LuTiSeO6 (P312, #149), 12 GPa | revPBE (remark: doubtful: the average over energy may be far from the value at the Fermi level itself, and can even change the other way) | density of states within about 0.2 eV of the Fermi level 0.462 states/eV per atom
Cu2GaAlO4 (P-3m1, #164), +1.2% isotropic strain within the (10-10) plane | LDA+U | energy relative to the unstrained cell 4.194 meV/atom | mean in-plane stress, positive in tension 5.418 GPa
BaLi2Se2 (I4/mmm, #139) | LDA | hole mass (harmonic mean over directions) 0.510 m_e | shear modulus (Hill average) 27.75 GPa | Young's modulus (Hill average) 68.98 GPa | elastic constant C11 96.42 GPa | elastic constant C12 13.83 GPa
low quartz (silicon dioxide), +1% isotropic strain within the (0001) plane | PBE | lowest optical phonon at the zone centre (negative if imaginary) 107.2 cm⁻¹ | mean electronic relative permittivity 2.396 [experiment: unstrained SiO2 (α-quartz, P3121): electronic permittivity = 2.4]
Co2Ag2In3Al3 (Pm, #6), -4.5% isotropic strain within the (001) plane | PBE | density of states within about 0.2 eV of the Fermi level 0.399 states/eV per atom
Hf3Co4Ni2Si6 (F222, #22), -0.5% isotropic strain within the (001) plane | revTPSS | density of states within about 0.4 eV of the Fermi level 0.611 states/eV per atom
HfZrNi2Si4 (Pm, #6), -3% isotropic strain within the (001) plane | LDA | density of states within about 0.2 eV of the Fermi level 0.252 states/eV per atom | mean in-plane stress, positive in tension -8.968 GPa
PdAu2In3 (Cmmm, #65), -3% equibiaxial strain in (100), other strain components zero | r2SCAN | mean in-plane stress, positive in tension -6.257 GPa
TiMoSi2 (Pmm2, #25), +1.5% isotropic strain within the (001) plane | TPSS | density of states within about 0.2 eV of the Fermi level 0.446 states/eV per atom | mean Fermi velocity 5.423 10⁵ m/s
ordered Ti0.75Zr0.25Si2 (Cm, #8) | PBEsol | volume 14.6 Å³/atom
MoSSe, sheet, +2% biaxial strain in its plane | r2SCAN (remark: doubtful) | ionization potential 5.34 eV
Cs2AgSbI6 (cesium silver antimony iodide) (P4/mmm, #123) | r2SCAN | calculated band gap 0.00 eV
Al3PAs2 (P3m1), +1% biaxial strain in the (0001) plane | PBEsol | lattice constant a 4.006 Å | lattice constant c 9.666 Å | density 3.235 g/cm³ | mean distance to the nearest neighbour 2.423 Å | shortest distance from P to its first shell of neighbours 2.373 Å | longest distance from P to its first shell of neighbours 2.423 Å
GaAlP2 (P3m1), -1% uniaxial strain along [1-100] | PBEsol | lattice constant a 3.826 Å | lattice constant c 6.348 Å | density 3.252 g/cm³ | mean distance to the nearest neighbour 2.353 Å | shortest distance from Ga to its first shell of neighbours 2.353 Å | longest distance from Ga to its first shell of neighbours 2.365 Å
Sn2GeSiO8 (Pmmm, #47), -0.8% [100] uniaxial strain | PBE | longest distance from Si to its first shell of neighbours 1.974 Å | mean transverse strain 0.304 %
Na2O (disodium oxide) (Pn-3m, #224) | LDA (remark: without LO-TO splitting) | highest zone-center phonon 466 cm-1
Ti3AlN4 (P3m1, #156) | PET-OMAD-S (machine-learned potential) | elastic constant C44 76.02 GPa | Poisson's ratio (Hill average) 0.328 | longitudinal speed of sound in a polycrystal 8.654 km/s | transverse speed of sound in a polycrystal 4.378 km/s | elastic Debye temperature 647.2 K
Ba3Zr2O7 (I4/mmm) | optB88-vdW | calculated band gap 3.24 eV
CoCu (P-6m2, #187), +1.5% isotropic strain within the (10-10) plane | MACE-MPA-0 (machine-learned potential) | volume 11.6 Å³/atom
Ge3SiO8 (C2), +3% uniaxial strain along [100] | HSE06@PBE | calculated smallest direct gap 5.459 eV
GePtF6 (R-3m) | PBEsol (remark: doubtful) | hole mass (harmonic mean over directions) 2.496 m_e
ordered In0.5Ga0.5S (P-6m2, #187) | PBE+D3(BJ) | hole mass (harmonic mean over directions) 0.350 m_e
Bi5SbSeTe8, sheet, uniaxial strain of +1.5% parallel to the shortest primitive vector | LDA | ionization potential 5.48 eV
Li2SrSnS4 (I-42m, #121), 2 GPa | r2SCAN | lowest optical phonon at the zone centre (negative if imaginary) 102.8 cm⁻¹ | mean electronic relative permittivity 4.789 | long-wavelength refractive index (mean over directions) 2.188 | birefringence (extraordinary less ordinary index) -0.035